- AsB2N, two-dimensional crystal: HSE calculated E_g 2.16 eV